Computed values

We ran GGA-PBEsol on the Cu$_5$Al$_2$Si(100) surface (I4/mmm, #139) (3.8 Å thin film) and found that its D(E) averaged from about 0.2 eV below to about 0.2 eV above E$_F$ is 0.456 states/eV per atom.

When a (110) film of Mg8La (about 14 Å thick ({100} on the underlying cubic axes), with In for the outermost Mg) is calculated with WC, the D(E) averaged from about 0.2 eV below to about 0.2 eV above E$_F$ is 0.583 states/eV per atom.

We ran GGA-PBEsol on the Sr$_2$Cu(100) surface (I4/mcm, #140) (11.4 Å thin film) and found that its D(E) averaged from about 0.2 eV below to about 0.2 eV above E$_F$ is 0.743 states/eV per atom.

When the BaRh$_2$B$_2$(101) surface (I4/mmm, #139) (11.0 Å thin film) is calculated with r2SCAN+SOC, the D(E) averaged from about 0.2 eV below to about 0.2 eV above E$_F$ is 0.436 states/eV per atom.

We ran rVV10 on the SrPtGe$_3$(100) surface (I4mm, #107) (9.0 Å thin film) (remark: doubtful) and found that its D(E) averaged from about 0.2 eV below to about 0.2 eV above E$_F$ is 0.376 states/eV per atom.

We ran optB88-vdW on the YPd$_2$Zn$_4$(100) surface (P4$_2$/mnm, #136) (11.0 Å thin film) and found that its D(E) averaged from about 0.2 eV below to about 0.2 eV above E$_F$ is 0.484 states/eV per atom.

When the (110) surface of LaO (I-43m) (10.5 Å film) is calculated with GGA-PBEsol, the D(E) averaged from about 0.2 eV below to about 0.2 eV above E$_F$ is 0.754 states/eV per atom.

When RuRhAlSi (F-43m) is calculated with HSE06 hybrid DFT, the D(E) averaged from about 0.2 eV below to about 0.2 eV above E$_F$ is 0.194 states/eV per atom and the mean Fermi speed is 4.144 10⁵ m/s.

We ran r2SCAN meta-GGA on the PtNi$_2$Cu$_3$(11-20) surface (P3m1, #156) (5.2 Å thin film) and found that its D(E) averaged from about 0.2 eV below to about 0.2 eV above E$_F$ is 0.628 states/eV per atom, its spin polarization P close to the Fermi level is -35.82 % and its maximum site-projected spin moment is 1.098 μB.

When a (010) slab of WIrCo$_2$ (thickness ≈ 9 Å, indexed as {10-10} in the underlying hexagonal cell, Rh substituted for the outermost Ir) is calculated with r2SCAN meta-GGA, the D(E) averaged from about 0.2 eV below to about 0.2 eV above E$_F$ is 0.607 states/eV per atom, the spin polarization P close to the Fermi level is -2.03 % and the maximum site-projected spin moment is 1.292 μB.

When SrFeCoSi$_2$ (I-4m2, #119) is calculated with r2SCAN meta-GGA, the D(E) averaged from about 0.2 eV below to about 0.2 eV above E$_F$ is 0.572 states/eV per atom, the Hill-averaged shear modulus G$_H$ is 68.64 GPa, the Young's modulus E in the Hill approximation is 159.6 GPa, the elastic constant C$_{11}$ is 222.8 GPa, the elastic constant C$_{12}$ is 52.62 GPa and the elastic constant C$_{13}$ is 40.38 GPa.

We ran vdW-DF2 on the MnFe$_7$(100) surface (I4/mmm, #139) (3.9 Å thin film) and found that its D(E) averaged from about 0.2 eV below to about 0.2 eV above E$_F$ is 1.490 states/eV per atom, its spin polarization P close to the Fermi level is -23.19 % and its maximum site-projected spin moment is 2.688 μB.

We ran GGA-PBEsol on a (110) slab of AuCu$_2$Zn (t$_{film}$ ≈ 9 Å, surface ∥ parent {101}_tet) (remark: doubtful) and found that its D(E) averaged from about 0.2 eV below to about 0.2 eV above E$_F$ is 0.314 states/eV per atom.

When the AgIn$_2$Sn$_2$(110) surface (I4mm, #107) (11.5 Å thin film) is calculated with r2SCAN meta-GGA, the D(E) averaged from about 0.2 eV below to about 0.2 eV above E$_F$ is 0.396 states/eV per atom.

We ran MGGAC on the LaUAs$_2$(110) surface (P4/mmm, #123) (11.8 Å thin film) and found that its D(E) averaged from about 0.2 eV below to about 0.2 eV above E$_F$ is 0.295 states/eV per atom, its spin polarization P close to the Fermi level is 59.56 % and its maximum site-projected spin moment is 2.734 μB.

We ran r2SCAN meta-GGA on the (001) surface of RhAu8 (I4/mmm) (8.1 Å film) and found that its D(E) averaged from about 0.2 eV below to about 0.2 eV above E$_F$ is 0.527 states/eV per atom.

We ran DFT-LDA on the Ba$_2$AgCu(010) surface (P2$_1$/m, #11) (9.3 Å thin film) and found that its D(E) averaged from about 0.2 eV below to about 0.2 eV above E$_F$ is 0.768 states/eV per atom.

We ran GGA-PBEsol on the (11-20) surface of Mg4Pd3Au (R-3m) (4.5 Å film) (remark: doubtful) and found that its D(E) averaged from about 0.2 eV below to about 0.2 eV above E$_F$ is 0.398 states/eV per atom.

When the PtSbSe(100) surface (Pmn2$_1$, #31) (10.2 Å thin film) is calculated with SCAN+rVV10, the D(E) averaged from about 0.2 eV below to about 0.2 eV above E$_F$ is 0.407 states/eV per atom.

We ran r2SCAN meta-GGA on the (010) surface of FeGaGe (Fddd) (8.5 Å film) and found that its D(E) averaged from about 0.2 eV below to about 0.2 eV above E$_F$ is 0.477 states/eV per atom, its spin polarization P close to the Fermi level is -28.10 % and its maximum site-projected spin moment is 2.511 μB.

We ran GGA-PBEsol on the Au$_3$In$_2$Bi(010) surface (Cmcm, #63) (7.7 Å thin film) and found that its D(E) averaged from about 0.2 eV below to about 0.2 eV above E$_F$ is 0.538 states/eV per atom.

We ran GGA-PBEsol on the WTiSiGe$_3$(100) surface (C2, #5) (4.2 Å thin film) and found that its D(E) averaged from about 0.2 eV below to about 0.2 eV above E$_F$ is 0.574 states/eV per atom.

When the Ca$_3$Zn$_2$Ga(11-20) surface (P-3m1, #164) (7.7 Å thin film) is calculated with WC, the D(E) averaged from about 0.2 eV below to about 0.2 eV above E$_F$ is 0.744 states/eV per atom.

When the MnFe$_3$Ni(11-20) surface (R3m, #160) (6.1 Å thin film) is calculated with r2SCAN meta-GGA, the D(E) averaged from about 0.2 eV below to about 0.2 eV above E$_F$ is 0.656 states/eV per atom, the spin polarization P close to the Fermi level is -53.26 % and the maximum site-projected spin moment is 3.864 μB.